## Al<sub>3</sub>In<sub>2</sub>P<sub>5</sub> in C2, monoclinic, Ge<sub>In</sub> center, 1/6 substitution
DFT (PBEsol) results
ΔE<sub>sub</sub>: 1.26 eV

## HfZr2TiSe8 in P3m1, In substituting for Zr (site 1 of 2), 1 in 8
optB86b-vdW results
remark: doubtful: it includes the strain energy of another functional's geometry
ΔE<sub>sub</sub>: 3.73 eV

## Al<sub>2</sub>In<sub>2</sub>N<sub>3</sub>Sb in Pm, monoclinic, C<sub>N</sub> center (site 3 of 6), 1/12 substitution
DFT (r2SCAN) results
ΔE<sub>sub</sub>: 1.71 eV

## SnHf<sub>2</sub>Se<sub>6</sub>, Pb<sub>Sn</sub> center in a sheet, 1/4 substitution
DFT (LDA) results
remark: doubtful: it includes the strain energy of another functional's geometry
ΔE<sub>sub</sub>: 0.93 eV

## ZrHf<sub>2</sub>N<sub>2</sub> in R3m, rhombohedral, O<sub>N</sub> center (site 1 of 2), 1/14 substitution
MACE-MPA-0 (machine-learned potential) results
ΔE<sub>sub</sub>: -1.45 eV

## Si<sub>4</sub>GeSn<sub>3</sub> in Pmm2, orthorhombic, Ga<sub>Si</sub> center (site 3 of 3), 1/16 substitution
DFT (r2SCAN) results
ΔE<sub>sub</sub>: -0.08 eV

## InLa<sub>7</sub> in Fm-3m, cubic, Ga<sub>In</sub> center, 1/4 substitution
DFT (PBEsol) results
ΔE<sub>sub</sub>: 0.27 eV

## CuPt<sub>7</sub> in Fm-3m, cubic, Ti<sub>Pt</sub> center (next to 2 Cu and 10 Pt), 1/28 substitution
optB88-vdW results
remark: doubtful: it includes the strain energy of another functional's geometry
ΔE<sub>sub</sub>: -3.39 eV

## LiP in P21/c, Na substituting for Li (9-fold site), 1 in 32
DFT (PBEsol) results
ΔE<sub>sub</sub>: 0.64 eV

## Hf5ZrC4N2 in P3m1, Cl substituting for C (site 1 of 4), 1 in 16
hybrid DFT (HSE06) results
ΔE<sub>sub</sub>: 3.53 eV

## Al<sub>3</sub>Ni<sub>2</sub>PtCo<sub>6</sub> in P-1, triclinic, Fe<sub>Ni</sub> center, 1/4 substitution
DFT (r2SCAN) results
remark: doubtful
ΔE<sub>sub</sub>: 0.19 eV

## L10 PtCo, Mo<sub>Pt</sub> center, 1/16 substitution
DFT (r2SCAN) results
remark: doubtful
ΔE<sub>sub</sub>: 1.13 eV

## cubic RbCdF3 in Pm-3m, Ag substituting for Cd, 1 in 7
PET-OMat-S (machine-learned potential) results
ΔE<sub>sub</sub>: 3.23 eV

## LiO<sub>2</sub>Cl, Br<sub>Cl</sub> center in a sheet, 1/8 substitution
hybrid DFT (HSE06) results
ΔE<sub>sub</sub>: 0.27 eV

## In<sub>2</sub>Pd<sub>9</sub>Y in P4/mmm, tetragonal, Cu<sub>Pd</sub> center (site 4 of 4), 1/18 substitution
PET-OMat-S (machine-learned potential) results
ΔE<sub>sub</sub>: 0.31 eV

## ZnCuPdCa in R3m, rhombohedral, La<sub>Ca</sub> center, 1/8 substitution
DFT (r2SCAN) results
ΔE<sub>sub</sub>: -0.40 eV

## chalcopyrite SnCdP<sub>2</sub>, Au<sub>Cd</sub> center, 1/8 substitution
DFT (PBEsol) results
ΔE<sub>sub</sub>: 0.73 eV

## Ir<sub>3</sub>Mo in P6<sub>3</sub>/mmc, hexagonal, Cu<sub>Mo</sub> center, 1/6 substitution
PET-OMat-S (machine-learned potential) results
ΔE<sub>sub</sub>: 1.55 eV

## Ti<sub>3</sub>B<sub>2</sub> in P4/mbm, tetragonal, vanadium at the Ti position (12-fold site), 1/18 substitution
hybrid DFT (HSE06) results
ΔE<sub>sub</sub>: -0.43 eV

## In3P2As in P-4m2, Sn substituting for In (site 2 of 3), 1 in 24
DFT (r2SCAN) results
ΔE<sub>sub</sub>: 1.30 eV

## Al<sub>3</sub>CuTi<sub>2</sub> in P3m1, trigonal, Au<sub>Cu</sub> center, 1/4 substitution
PET-MAD-S 1.6 (machine-learned potential) results
ΔE<sub>sub</sub>: -0.74 eV

## Ga<sub>3</sub>In<sub>5</sub>As<sub>8</sub> in Pmm2, orthorhombic, P<sub>As</sub> center (site 1 of 6), 1/16 substitution
DFT (r2SCAN) results
remark: doubtful
ΔE<sub>sub</sub>: 0.00 eV

## ZnCa<sub>2</sub>SrO<sub>4</sub> in Cmcm, orthorhombic, Hg<sub>Zn</sub> center, 1/4 substitution
DFT (PBEsol) results
ΔE<sub>sub</sub>: 3.01 eV

## AlZnNb<sub>4</sub>C<sub>2</sub> in P-6m2, hexagonal, O<sub>C</sub> center, 1/8 substitution
hybrid DFT (HSE06) results
ΔE<sub>sub</sub>: -0.92 eV